Calculated properties

Task: estimate the PBE0-D3(BJ)//ωB97X-D3(BJ) result for the gas-phase formation of RhH2Cl and AlH2Cl from RhHCl2 and AlH3 via ligand exchange (remark: not checked against measurements).
Answer: ΔH of reaction at 298 K -126.8 kJ/mol

Q: What does ωB97M-V//ωB97X-D3(BJ) give for the gas-phase reaction Sc(NH2)2Br + NH3 → Sc(NH2)3 + HBr (remark: this method missed its lab check on transition metals' reaction enthalpies)?
A: The ΔH of reaction at 298 K is 124.3 kJ/mol, the Gibbs free energy of reaction at 100 °C and 1 bar is 126.7 kJ/mol, the Gibbs free energy of reaction at 200 °C and 1 bar is 126.7 kJ/mol, the Gibbs free energy of reaction at 300 °C and 1 bar is 126.5 kJ/mol and the Gibbs free energy of reaction at 400 °C and 1 bar is 126.0 kJ/mol.

Q: What does PW6B95-D3(BJ)//ωB97X-D3(BJ) give for the gas-phase ligand exchange ScBr3 + SiCl4 → ScBr2Cl + SiBrCl3 (remark: not checked against measurements)?
A: The ΔH of reaction at 298 K is 7.6 kJ/mol.

Q: What does PBE0-D3(BJ)//ωB97X-D3(BJ) give for the gas-phase reaction Ti(CH3O)2I2 + CH3OH → Ti(CH3O)3I + HI (remark: the same calculation in ωB97M-V missed its lab check on transition metals' reaction enthalpies)?
A: The ΔH of reaction at 298 K is 8.8 kJ/mol.

Task: estimate the r2SCAN-D4//ωB97X-D3(BJ) result for the gas-phase reaction TaH3I2 + H2 → TaH4I + HI (remark: the same calculation in ωB97M-V missed its lab check on transition metals' reaction enthalpies).
Answer: ΔH of reaction at 298 K 188.2 kJ/mol

Task: estimate the PBE0-D3(BJ)//ωB97X-D3(BJ) result for the gas-phase reaction between ReF6 and CH3 yielding ReF5 and CH3F by abstraction (remark: the same calculation in ωB97M-V missed its lab check on transition metals' reaction enthalpies; strong spin-orbit coupling is left out).
Answer: ΔH of reaction at 298 K -85.8 kJ/mol

Q: What does PBE0-D3(BJ)//ωB97X-D3(BJ) give for the gas-phase reaction Hf(MeCp)2(CH3)2 + Si(NH2)4 → Hf(MeCp)(CH3)2(NH2) + Si(NH2)3(cyclo[C(CH3)CHCHCHCH]) (second reactant: a molecular model of an amino group; surface modeled: silicon nitride) (remark: not checked against measurements)?
A: The ΔH of reaction at 298 K is 148.8 kJ/mol.

Q: What does PBE0-D3(BJ)//ωB97X-D3(BJ) give for RhF6 + (CH3)3CNH2 → Rh((CH3)3CNH)F5 + HF (protonolysis, gas phase) (remark: the same calculation in ωB97M-V missed its lab check on transition metals' reaction enthalpies; a species has a lower, rearranged form; a species is a high-lying quartet, not what would really form)?
A: The ΔH of reaction at 298 K is -202.7 kJ/mol.

Task: estimate the PW6B95-D3(BJ)//ωB97X-D3(BJ) result for the gas-phase oxidative addition Ir(EtCp)(CO) + CH3CH2I → Ir(C2H5)(EtCp)I(CO) (remark: the same calculation in ωB97M-V missed its lab check on transition metals' reaction enthalpies; strong spin-orbit coupling is left out).
Answer: ΔH of reaction at 298 K -266.8 kJ/mol

Q: What does PBE0-D3(BJ)//ωB97X-D3(BJ) give for the gas-phase ligand exchange Ta(CH3O)5 + Al(CH3)3 → Ta(CH3O)4(CH3) + Al(CH3O)(CH3)2 (remark: not checked against measurements)?
A: The ΔH of reaction at 298 K is 0.3 kJ/mol.

Task: estimate the r2SCAN-D4//ωB97X-D3(BJ) result for the gas-phase reaction Hf(CH3O)3Cp + cyclo[NHSiH2NHSiH2] → Hf(NHSiH2NHSiH2OCH3)(CH3O)2Cp (second reactant: a molecular model of a silazane ring of two Si; surface modeled: silicon nitride) (remark: not checked against measurements; the new group bends back onto the metal, which a surface may not allow; a structure keeps a stray imaginary mode).
Answer: ΔH of reaction at 298 K -100.0 kJ/mol

Task: estimate the PW6B95-D3(BJ)//ωB97X-D3(BJ) result for the gas-phase reaction between Nb(CH3)3Cl2 and CH3 yielding Nb(CH3)3Cl and CH3Cl by abstraction (remark: the same calculation in ωB97M-V missed its lab check on transition metals' reaction enthalpies).
Answer: ΔH of reaction at 298 K 20.3 kJ/mol